Computed values

When Pd on In's site in InAl7N8 [Cm] (an ordered alloy, with chemical potentials relative to the elements of -1.53 eV for Pd and 0 eV for In) is calculated with r²SCAN with HSE06 band edges (remark: an unsure finite-size correction; not checked against measurements), the energy of formation for net charge -3 with the electron chemical potential at the VBM is 15.90 eV.
We ran PBE0-D3(BJ)//ωB97X-D3(BJ) on the homogeneous gas reaction in which WBr5 and BCl3 swap ligands to yield WBr4Cl and BBrCl2 (remark: not checked against measurements; strong spin-orbit coupling is left out) and found that its enthalpy change from reactants to products at 298 K is 12.5 kJ mol⁻¹.
We ran CCSD(T)//ωB97X-D3(BJ) on gaseous FeBr2(CO)2 (name: dibromodicarbonyliron) (remark: not checked against measurements; a ground state's spin is unsure) and found that its adiabatic ionisation energy is 8.70 eV.
We ran r²SCAN+rVV10 on a gain peak (mostly the C-H stretch of CH bonded to two C and Ru) in the infrared difference spectrum (after less before, reacting groups only, field normal to the surface, 20 cm-1 line width) of the step Ru(chd)(CO)3 → Ru(chd)(CO)2* + CO (chd = 1,3-cyclohexadiene) on (0001) surface of β-Si3N4 bearing 6.0 NH2 and 6.0 NH per square nanometer (slab model with a cell area of 1.5 nm²) (remark: such values missed their lab check in r2SCAN+rVV10; the product may have lower forms) and found that its harmonic normal-mode frequency is 3170 1/cm.
When Li on Ga's site next to Sc on Ga's site in wurtzite GaN [P63mc] (charge 0, spin 1, about Cs symmetry, nucleus: Ga with 4 N at 1.93 to 1.95 Å, 1.95 Å from the atom with the most spin, mean of 2 alike) is calculated with r²SCAN on HSE06 geometries (remark: the isotropic part lacks core polarization; in a test radical the isotropic part was over 25% off the all-electron value), the ⁶⁹Ga isotropic hyperfine coupling is -50.7 MHz and the axial hyperfine coupling constant b of ⁶⁹Ga (with A∥ = a + 2b) is 0.81 MHz.
When initially bare Au(100), after adsorbing 3.0 S per nm² (1.34 nm² cell) is calculated with r²SCAN+rVV10 (remark: from a provisional projection), the mean S-Au ICOHP for added sulfur bonded to 4 Au is -1.84 eV and the ⟨ICOBI⟩(S–Au), added S, CN_Au = 4 is 0.31.
We ran HISS on interstitial H next to interstitial O in 4H-SiC [P63mc] (net spin 1 μB at charge 0 and 0 μB at charge -1, in a metastable form at charge 0) (remark: one charge is never the lowest (negative U); such values missed their lab check) and found that its PL FWHM (0 K, electron capture, initial charge 0) is 0.71 eV.
When gaseous Mn(OH)(Me-amd)⁺ (quintet, cation of: (N,N'-dimethylacetamidinato)(hydroxo)manganese) is calculated with ωB97M-V//ωB97X-D3(BJ), the electronic energy of the septet state with respect to the quintet state is 0.30 eV.
We ran harmonic transition-state theory on r²SCAN+rVV10//rev-vdW-DF2 on the reaction ZrBr4* → ZrBr3* + Br* on Al-terminated D023-ZrAl3(110) (remark: the same calculation in rev-vdW-DF2 missed its lab check on barriers) and found that its log10 of the forward rate constant in s⁻¹ at 200 °C is 3.1, its log10 of the forward rate constant in s⁻¹ at 300 °C is 4.8, its log10 of the forward rate constant in s⁻¹ at 400 °C is 6.0, its 300 °C reverse rate constant per site at unit coverages, log10(k/s⁻¹) is 7.6 and its log10 of the reactive uptake coefficient per gas-surface collision at T = 300 °C is 0.0.
We ran DFT-r2SCAN on interstitial Fe in alpha-quartz GeO2 [P3121] (remark: this charge state isn't settled) and found that its nearest-neighbour Fe–O distance, charge state -1 is 1.91 angstrom.
We ran r²SCAN+rVV10 on a normal Al-O bond near the interface of a-Al2O3 on a WSe2 monolayer (1.8 Å into the amorphous Al2O3 from interface 1, total charge 0, reaction: among the atoms of Al-O + H2, a step that breaks Al-O and H-H and forms Al-H, Al-O and O-H) (remark: one path at one site in one model; not checked against measurements) and found that its energy of the initial state with respect to the neutral site plus free H2 is 0.62 eV and its final-state energy, E_FS, with the bare neutral site and H2 in the gas phase as the energy zero is 1.10 eV.
When the band of the skeletal bend at C bonded to As and three C (mixed with the C-As stretch of AsH bonded to Al and C; bend of AsH bonded to Al and C; the higher in wavenumber of 2 such; one mode per cell) at the reacting site after the step AsH2C(CH3)3(g) → AsHC(CH3)3* + H* (at two bonded surface atoms (bare Al and bare As)) on clean AlAs(110) (1.4 nm² cell) is calculated with r²SCAN+rVV10 (remark: not checked against measurements; the product may have lower forms), the infrared intensity I_⊥ (per cell, field perpendicular to the surface plane) is 0.1 km/mol.
We ran RPBE//rev-vdW-DF2 on Al(CH3CH(CH2)CH3)2(acac)* dissociation into Al(CH3CH(CH2)CH3)2* and acac* on Al/Ru-terminated RuAl(110) (acac: acetylacetonate) (remark: the barrier may be too low, as DFT didn't follow the whole path; DFT didn't follow the whole path; the reactant is unbound in this method, so this means little) and found that its forward activation barrier from the adsorbed reactant is 0.92 eV.
When Sn migration by the vacancy mechanism in IrAl [Pm-3m] (on Al's site, paired with a vacancy of Al) is calculated with PBEsol on r²SCAN geometries (remark: not checked against measurements), the impurity–vacancy binding energy (positive if attractive) is 0.43 eV.
When NbOI2-structured monolayer NbOF2 (in a form with the cell's two metals shifted opposite ways, on the polar form's lattice) is calculated with r²SCAN+rVV10 (remark: not checked against measurements), the energy referenced to the polar configuration is -4.61 meV per 8-atom cell.
When an F atom (bonded to C; F-C 1.31 Å; one of 4 alike) of intact adsorbed hexafluorobutadiene on fluorinated monoclinic HfO2(-111), with 18.3 F per nm² (coverage 0.76 per nm²) is calculated with PBEsol ΔSCF on r²SCAN+rVV10 geometries (remark: not checked against measurements; the surface is metastable, as it has a lower form), the shift in F 1s binding energy relative to F–C in gaseous C4F6 at 1.31 Å bond length is -0.62 eV.
When C-on-Si substitution at the tetragonal-MoSi2(110)/Ti(0001) coincidence interface (one impurity atom per 0.71 nm², near-coincidence match of 4:9 surface cells, in-plane rotation 0.1°, misfit accommodated by straining the titanium 2.8% and 2.5%) is calculated with DFT-r2SCAN (remark: this method missed its lab check; an idealized interface, with no sites tried inside the Ti; a lower structure may exist; a lower, rearranged form isn't counted; the conductor would break within itself first), the solute-induced change in the work of separation per solute atom in the Rice-Wang model, solute on the MoSi2 side after fracture (negative = embrittling) is 0.79 eV and the change in ideal work of separation per unit area on solute segregation, solute remaining on the MoSi2 surface is 0.18 J/m2.
When fluorine replacing oxygen complexed with titanium replacing hafnium in HfSiO4 [#141] (charge -1, spin 1, about Cs symmetry, nucleus: F with 1 Si at 1.65 Å and 1 Hf at 2.24 Å, part of the defect, 2.75 Å from the atom with the most spin) is calculated with r²SCAN on HSE06 geometries (remark: in a test radical the isotropic part was over 25% off the all-electron value), the Fermi contact hyperfine constant for ¹⁹F is 181 MHz and the anisotropic ¹⁹F hyperfine constant b (A∥ = a + 2b) is 11.1 MHz.
We ran rev-vdW-DF2 on AlH(CH3)2 adsorbed on (110)-oriented, Al/Rh-terminated RhAl after prior adsorption of 11.9 F atoms per nm² (periodic surface cell of 1.01 square nanometres) (remark: the surface itself rearranges; an adsorbed state may be short-lived; it may split as it lands; the layer has a lower arrangement that the search missed; may include a further rebuilding of the surface) and found that its q_ads (Bader) is 1.03 e and its highest unscaled harmonic adsorbate frequency ω_max is 3031 1/cm.
We ran rev-vdW-DF2 on an ordered monolayer of the thiol C6HF5S (R-SH → RS* + H*, R = pentafluorophenyl, H* on a surface anion) on bare rutile TiO2(110) (areal density 2.09 nm⁻², 2-molecule supercell) (remark: sensitive to the slab's thickness) and found that its average number of bonds formed with the substrate is 1.5 per molecule, its mean bonding distance between sulfur in the molecule and titanium in the surface is 2.42 angstrom and its d(F_mol–Ti_surf) is 2.45 angstrom.
We ran transition-state theory with Eckart tunneling on ωB97M-V//ωB97X-D3(BJ) on the gas-phase ligand exchange Sc(Me-amd)Cp2 + SiH2Cl2 → ScCp2Cl + SiH2ClN(C(CH3)(NCH3))(CH3) (Me-amd: N,N'-dimethylacetamidinate) (remark: not checked against measurements) and found that its log10 k_HPL at 100 °C (k in cm³/molecule/s) is -19.9, its log10 k_HPL at 200 °C (k in cm³/molecule/s) is -19.4, its log10 k_HPL at 300 °C (k in cm³/molecule/s) is -19.0 and its log10 k_HPL at 400 °C (k in cm³/molecule/s) is -18.8.
When a Cl atom (bonded to 4 Cu of the surface) of reacted SiH2Cl2 (split into ClH2Si (on Cu) and Cl (on Cu)) on adsorbate-free Cu(100) (areal coverage of 0.99 per square nanometer) is calculated with r²SCAN ΔSCF on r²SCAN+rVV10 geometries (remark: not checked against measurements; other products may be lower), the Cl 2p3/2 BE shift (after adding the work function of the surface without adsorbates, reference: Cl attached to Si in SiH2Cl2 vapor) is -3.15 eV, the Cl 2p3/2 BE shift, initial-state part (adsorbate-free surface WF added, reference: Cl bonded to Si in gas-phase SiH2Cl2) is 0.28 eV and the electronic relaxation part of the work-function-corrected chlorine 2p3/2 XPS shift vs. Cl attached to Si in SiH2Cl2 vapour (Φ of the adsorbate-free surface added) is -3.43 eV.
When B bound to the Al vacancy in TiAlN2 [#141] (B neighboring 3 N, after a single Ti hop from its own site to one normally held by Al) is calculated with DFT-r2SCAN, the closest B-N contact is 1.50 angstrom and the off-centre distance of boron from the closest ideal titanium site (vacated) is 0.95 angstrom.
We ran rev-vdW-DF2 on the reaction Mo(PF3)6(g) + 8/3 SiH3Cl(g) → MoSi2(s) + 2/3 SiCl4(g) + 6 PF3(g) + 4 H2(g) (remark: this method missed its lab check, putting depositions too far uphill) and found that its reaction energy (electronic) is 1.15 eV, its Gibbs free energy change at 200 °C for gaseous reactants and products each at 1 bar is -4.14 eV, its Gibbs free energy change at 300 °C for gaseous reactants and products each at 1 bar is -5.12 eV and its Gibbs free energy change at 400 °C for gaseous reactants and products each at 1 bar is -6.10 eV.